Computed values

reaction Zr(CH3O)(MeCp)2(CH3)* → Zr(CH3O)(MeCp)(CH3)* + (MeCp)* on Al-terminated D023-ZrAl3(110) | harmonic transition-state theory on RPBE//rev-vdW-DF2 (remark: the saddle is mainly another motion than the bond's breaking; the reactant is unbound in this method, so this means little) | log10 of the rate constant of the forward reaction in s⁻¹ at 200 °C: 1.2 | log10 of the rate constant of the forward reaction in s⁻¹ at 300 °C: 3.3 | log10 of the rate constant of the forward reaction in s⁻¹ at 400 °C: 4.8
reaction Ti(CH3NCH2)(N(CH3)2)* → Ti(N(CH3)2)* + CH3NCH2* on Al-terminated Al3Ti(110) precovered with 8.6 C per nm², periodic surface cell of 1.4 square nanometres | harmonic transition-state theory on rev-vdW-DF2 (remark: this method missed its lab check on clean surfaces' barriers; the surface itself rearranges; the layer rearranges into a higher form than its reference, and a lower one may exist; the layer has a lower arrangement that the search missed; the barrier may be too high, as the path starts above the reactants' lowest state; may include a further rebuilding of the surface) | log10 of the rate constant of the forward reaction in s⁻¹ at 200 °C: -3.4 | log10 of the rate constant of the forward reaction in s⁻¹ at 300 °C: -0.4 | log10 of the rate constant of the forward reaction in s⁻¹ at 400 °C: 1.7
reaction Ta(N(CH3)2)5(NH)* → Ta(HN(CH3)2)(N(CH3)2)4N* on N-terminated ε-TaN(10-11) | harmonic transition-state theory on r²SCAN+rVV10//rev-vdW-DF2 (remark: the same calculation in rev-vdW-DF2 missed its lab check on barriers; only an estimate, as no saddle converged) | log10 of the rate constant of the forward reaction in s⁻¹ at 200 °C: 1.4 | log10 of the rate constant of the forward reaction in s⁻¹ at 300 °C: 3.7 | log10 of the rate constant of the forward reaction in s⁻¹ at 400 °C: 5.3 | 300 °C reverse rate constant, log10(k/s⁻¹): 2.8
the reaction CH3CH2OH* → CH3CH2O* + H* on Pt(111) | harmonic transition-state theory on optB88-vdW//rev-vdW-DF2 (remark: the same calculation in rev-vdW-DF2 missed its lab check on barriers) | log10 of the rate constant of the forward reaction in s⁻¹ at 200 °C: 4.6 | log10 of the rate constant of the forward reaction in s⁻¹ at 300 °C: 6.0 | log10 of the rate constant of the forward reaction in s⁻¹ at 400 °C: 6.9 | log10 kb (s⁻¹ per site, unit coverages) at 300 °C: 10.2 | log10 of the probability of reaction per surface impingement from the gas at 300 °C: -4.2
elementary step CH3C(CH2)NH2* → CH2C(CH2)NH2* + H* on the Al/Cu-terminated η2-CuAl(001) surface, with cell axes ordered b < c < a | harmonic transition-state theory on RPBE//rev-vdW-DF2 | log10 of the rate constant of the forward reaction in s⁻¹ at 200 °C: 1.0 | log10 of the rate constant of the forward reaction in s⁻¹ at 300 °C: 3.2 | log10 of the rate constant of the forward reaction in s⁻¹ at 400 °C: 4.8 | log10 kb (s⁻¹ per site, unit coverages) at 300 °C: 3.4 | log10 of the probability of reaction per surface impingement from the gas at 300 °C: -7.2
*Hf(NH2)F3 + *H → *Hf(NH2)F2 + *HF on the mixed Hf/N-terminated HfN(100) surface | harmonic transition-state theory on optB88-vdW//rev-vdW-DF2 (remark: the same calculation in rev-vdW-DF2 missed its lab check on barriers; a lower path, on which other bonds change too, may exist; freeing the products takes more than this barrier; a much lower path may exist; the saddle is mainly another motion than the bond's breaking; a reactant or product has no intact minimum) | base-10 logarithm of the per-site forward rate constant in s⁻¹ at 200 °C and unit coverages: -21.1 | base-10 logarithm of the per-site forward rate constant in s⁻¹ at 300 °C and unit coverages: -15.0 | base-10 logarithm of the per-site forward rate constant in s⁻¹ at 400 °C and unit coverages: -10.6
conversion of the ring species cyclo[C(O)CCHCHCHCH]* to cyclo[C(O)CCCHCHCH]* with release of H* onto Ir(100) | harmonic transition-state theory on optB88-vdW//rev-vdW-DF2 (remark: the same calculation in rev-vdW-DF2 missed its lab check on barriers) | log10 of the rate constant of the forward reaction in s⁻¹ at 200 °C: 9.0 | log10 of the rate constant of the forward reaction in s⁻¹ at 300 °C: 9.9 | log10 of the rate constant of the forward reaction in s⁻¹ at 400 °C: 10.4 | log10 kb (s⁻¹ per site, unit coverages) at 300 °C: 7.3
elementary step SiFI3* → SiFI2* + I* on the Si-terminated (210) surface of HfSi (cell with b < c < a) | harmonic transition-state theory on optB88-vdW//rev-vdW-DF2 (remark: the same calculation in rev-vdW-DF2 missed its lab check on barriers; an adsorbate has partly split; it probably has a faster way to split; no saddle, as the path falls straight to the products) | log10 of the rate constant of the forward reaction in s⁻¹ at 200 °C: 11.0 | log10 of the rate constant of the forward reaction in s⁻¹ at 300 °C: 11.2 | log10 of the rate constant of the forward reaction in s⁻¹ at 400 °C: 11.3
the reaction CHCCCHCHO* → CHCCCHCO* + H* on Rh(100) | harmonic transition-state theory on optB88-vdW//rev-vdW-DF2 (remark: the same calculation in rev-vdW-DF2 missed its lab check on barriers) | log10 of the rate constant of the forward reaction in s⁻¹ at 200 °C: 9.3 | log10 of the rate constant of the forward reaction in s⁻¹ at 300 °C: 10.0 | log10 of the rate constant of the forward reaction in s⁻¹ at 400 °C: 10.4 | log10 kb (s⁻¹ per site, unit coverages) at 300 °C: 5.7
reaction Ru(acac)2(CO)2* → Ru(CH3C(O)CC(CH3)O)(acac)(CO)2* + H* on Al-terminated RuAl(100) precovered with 14.9 Al per nm², 1.61 nm² cell, acac: acetylacetonate | harmonic transition-state theory on optB88-vdW//rev-vdW-DF2 (remark: the same calculation in rev-vdW-DF2 missed its lab check on clean surfaces' barriers; the program warned about an electronic state; an adsorbed state may be short-lived; the layer is metastable; may be too fast, as any rise to the separated fragments isn't counted) | log10 of the rate constant of the forward reaction in s⁻¹ at 200 °C: -3.2 | log10 of the rate constant of the forward reaction in s⁻¹ at 300 °C: -0.4 | log10 of the rate constant of the forward reaction in s⁻¹ at 400 °C: 1.6
Al* + NiCl2* → NiCl* + AlCl* on Al-terminated NiAl(100) | harmonic transition-state theory on optB88-vdW//rev-vdW-DF2 (remark: the same calculation in rev-vdW-DF2 missed its lab check on barriers; the saddle is only one stage's, and another may be higher; DFT didn't follow the whole path) | base-10 logarithm of the per-site forward rate constant in s⁻¹ at 200 °C and unit coverages: 5.3 | base-10 logarithm of the per-site forward rate constant in s⁻¹ at 300 °C and unit coverages: 6.7 | base-10 logarithm of the per-site forward rate constant in s⁻¹ at 400 °C and unit coverages: 7.6 | log10 kb (s⁻¹ per site, unit coverages) at 300 °C: 7.1
MoI(ads) + H(ads) → Mo(ads) + HI(ads) on Si-terminated Mo5Si3(110) | harmonic transition-state theory on RPBE//rev-vdW-DF2 (remark: the path's real top is probably higher; only an estimate, as no saddle converged) | base-10 logarithm of the per-site forward rate constant in s⁻¹ at 200 °C and unit coverages: -13.1 | base-10 logarithm of the per-site forward rate constant in s⁻¹ at 300 °C and unit coverages: -8.4 | base-10 logarithm of the per-site forward rate constant in s⁻¹ at 400 °C and unit coverages: -5.0 | log10 kb (s⁻¹ per site, unit coverages) at 300 °C: 13.1
the reaction MoH2(EtCp)2* + H* → MoH2(EtCp)* + EtCpH* on Mo(110), EtCpH: 1-ethylcyclopentadiene | harmonic transition-state theory on rev-vdW-DF2 (remark: this method missed its lab check on barriers; an adsorbate's ring lies on the surface, and has nearly left its metal; a much lower path may exist; only an estimate, as no saddle converged) | base-10 logarithm of the per-site forward rate constant in s⁻¹ at 200 °C and unit coverages: -12.9 | base-10 logarithm of the per-site forward rate constant in s⁻¹ at 300 °C and unit coverages: -8.3 | base-10 logarithm of the per-site forward rate constant in s⁻¹ at 400 °C and unit coverages: -5.0
Ru(cymene)(chd)* → Ru(cyclo[C(CH(CH2)(CH3))CHCHC(CH3)CHCH])(chd)* + H* on Ru(10-15) with 5.9 NH/nm² preadsorbed, 1.69 nm² cell, chd: 1,3-cyclohexadiene, cymene: p-cymene | harmonic transition-state theory on rev-vdW-DF2 (remark: this method missed its lab check on clean surfaces' barriers; the layer rearranges into a higher form than its reference, and a lower one may exist; an adsorbate's ring lies on the surface, and has nearly left its metal; an adsorbed state may be short-lived; the search may have missed a lower arrangement of the layer; a lower path, on which other bonds change too, may exist; may be too fast, as any rise to the separated fragments isn't counted) | log10 of the rate constant of the forward reaction in s⁻¹ at 200 °C: 3.6 | log10 of the rate constant of the forward reaction in s⁻¹ at 300 °C: 5.1 | log10 of the rate constant of the forward reaction in s⁻¹ at 400 °C: 6.2
reaction Si2H6* → SiH3SiH2* + H* on Si-terminated PtSi(011) (axes b < a < c) precovered with 3.8 CH3 per nm², periodic surface cell of 1.58 square nanometres | harmonic transition-state theory on r²SCAN+rVV10//rev-vdW-DF2 (remark: the same calculation in rev-vdW-DF2 missed its lab check on clean surfaces' barriers) | log10 of the rate constant of the forward reaction in s⁻¹ at 200 °C: 10.0 | log10 of the rate constant of the forward reaction in s⁻¹ at 300 °C: 10.3 | log10 of the rate constant of the forward reaction in s⁻¹ at 400 °C: 10.5 | log10 kb (s⁻¹ per site, unit coverages) at 300 °C: -2.4
dissociation of adsorbed CH3CH2CH2CH into adsorbed CH3CH2CH2C and H on Si/Ti-terminated C54 TiSi2(131) (a < b < c setting) | harmonic transition-state theory on r²SCAN+rVV10//rev-vdW-DF2 (remark: the same calculation in rev-vdW-DF2 missed its lab check on barriers) | log10 of the rate constant of the forward reaction in s⁻¹ at 200 °C: 5.0 | log10 of the rate constant of the forward reaction in s⁻¹ at 300 °C: 6.5 | log10 of the rate constant of the forward reaction in s⁻¹ at 400 °C: 7.5 | log10 kb (s⁻¹ per site, unit coverages) at 300 °C: 7.6
surface reaction HI(ads) → H(ads) + I(ads) on Si/Ti-terminated Ti5Si3(0001) | harmonic transition-state theory on RPBE//rev-vdW-DF2 (remark: the program warned about an electronic state; the saddle is mainly another motion than the bond's breaking) | log10 of the rate constant of the forward reaction in s⁻¹ at 200 °C: 12.1 | log10 of the rate constant of the forward reaction in s⁻¹ at 300 °C: 12.2 | log10 of the rate constant of the forward reaction in s⁻¹ at 400 °C: 12.3 | log10 kb (s⁻¹ per site, unit coverages) at 300 °C: -15.7 | log10 of the probability of reaction per surface impingement from the gas at 300 °C: -1.0
MoSi2(10-11) surface reaction SiHI3* → SiI3* + H* (hexagonal crystal structure, Si-terminated slab) | harmonic transition-state theory on rev-vdW-DF2 (remark: this method missed its lab check on barriers; the saddle is mainly another motion than the bond's breaking; further bonds break past the saddle) | log10 of the rate constant of the forward reaction in s⁻¹ at 200 °C: 12.2 | log10 of the rate constant of the forward reaction in s⁻¹ at 300 °C: 12.3 | log10 of the rate constant of the forward reaction in s⁻¹ at 400 °C: 12.4 | log10 of the probability of reaction per surface impingement from the gas at 300 °C: -0.1
reaction Ni(acac)2* + H* → Ni(acac)* + Hacac* on Ni/Si-terminated NiSi(010) (axes b < a < c), Hacac: acetylacetone (enol), acac: acetylacetonate | harmonic transition-state theory on optB88-vdW//rev-vdW-DF2 (remark: the same calculation in rev-vdW-DF2 missed its lab check on barriers; the surface itself rearranges; a lower minimum lies just before the saddle; only an estimate, as no saddle converged) | base-10 logarithm of the per-site forward rate constant in s⁻¹ at 200 °C and unit coverages: 0.3 | base-10 logarithm of the per-site forward rate constant in s⁻¹ at 300 °C and unit coverages: 2.5 | base-10 logarithm of the per-site forward rate constant in s⁻¹ at 400 °C and unit coverages: 4.0
Cl loss from SiHCl3* to give SiHCl2* and Cl* on the Si-terminated (111) facet of CoSi2 already carrying 5.4 Co adatoms per nm², periodic surface cell of 1.12 square nanometres | harmonic transition-state theory on r²SCAN+rVV10//rev-vdW-DF2 (remark: the same calculation in rev-vdW-DF2 missed its lab check on clean surfaces' barriers; may include the slab's own magnetism; it may split as it lands; the program warned about an electronic state; DFT didn't follow the whole path) | log10 of the rate constant of the forward reaction in s⁻¹ at 200 °C: 9.2 | log10 of the rate constant of the forward reaction in s⁻¹ at 300 °C: 9.8 | log10 of the rate constant of the forward reaction in s⁻¹ at 400 °C: 10.2
the reaction H2O* + F* → HF* + OH* on Al/Cu-terminated θ-CuAl2(101) | harmonic transition-state theory on r²SCAN+rVV10//rev-vdW-DF2 (remark: the same calculation in rev-vdW-DF2 missed its lab check on barriers; a lower minimum lies just before the saddle) | base-10 logarithm of the per-site forward rate constant in s⁻¹ at 200 °C and unit coverages: 5.9 | base-10 logarithm of the per-site forward rate constant in s⁻¹ at 300 °C and unit coverages: 7.3 | base-10 logarithm of the per-site forward rate constant in s⁻¹ at 400 °C and unit coverages: 8.3
dissociation of adsorbed Mo(NH3)(PF3)3 into adsorbed Mo(NH2)(PF3)3 and H on Mo/N-terminated β-Mo2N(001) | harmonic transition-state theory on optB88-vdW//rev-vdW-DF2 (remark: the same calculation in rev-vdW-DF2 missed its lab check on barriers; only an estimate, as no saddle converged) | log10 of the rate constant of the forward reaction in s⁻¹ at 200 °C: 7.5 | log10 of the rate constant of the forward reaction in s⁻¹ at 300 °C: 8.3 | log10 of the rate constant of the forward reaction in s⁻¹ at 400 °C: 8.8 | log10 kb (s⁻¹ per site, unit coverages) at 300 °C: -3.2
surface step H2* → 2 H* over Si-terminated Mo3Si(110) carrying 8.9 Cl per nm², periodic surface cell of 1.35 square nanometres | harmonic transition-state theory on optB88-vdW//rev-vdW-DF2 (remark: the same calculation in rev-vdW-DF2 missed its lab check on clean surfaces' barriers; the saddle has no imaginary mode on a rigid slab; the saddle is mainly another motion than the bond's breaking) | log10 of the rate constant of the forward reaction in s⁻¹ at 200 °C: 3.2 | log10 of the rate constant of the forward reaction in s⁻¹ at 300 °C: 4.2 | log10 of the rate constant of the forward reaction in s⁻¹ at 400 °C: 4.9 | log10 kb (s⁻¹ per site, unit coverages) at 300 °C: 5.7 | log10 of the unblocked reaction probability per gas-surface encounter at 300 °C (no blocking by the layer): -7.0
H loss from SiH4* to give SiH3* and H* on the Si-terminated (10-12) facet of NbSi2 already carrying 16.9 Nb adatoms per nm², periodic surface cell of 1.53 square nanometres | harmonic transition-state theory on RPBE//rev-vdW-DF2 (remark: the surface itself rearranges; the layer rearranges into a lower form than its reference; an adsorbed state may be short-lived; it may split as it lands; counts from the reactant's rearranged layer; the layer is metastable) | log10 of the rate constant of the forward reaction in s⁻¹ at 200 °C: 12.9 | log10 of the rate constant of the forward reaction in s⁻¹ at 300 °C: 12.9 | log10 of the rate constant of the forward reaction in s⁻¹ at 400 °C: 12.9
the reaction TiI4* → TiI3* + I* on Al-terminated γ-TiAl(110) precovered with 8.8 H per nm², 1.37 nm² cell | harmonic transition-state theory on RPBE//rev-vdW-DF2 (remark: may be too fast, as any rise to the separated fragments isn't counted; DFT didn't follow the whole path) | log10 of the rate constant of the forward reaction in s⁻¹ at 200 °C: 10.8 | log10 of the rate constant of the forward reaction in s⁻¹ at 300 °C: 11.1 | log10 of the rate constant of the forward reaction in s⁻¹ at 400 °C: 11.3 | log10 of the unblocked reaction probability per gas-surface encounter at 300 °C (no blocking by the layer): 0.0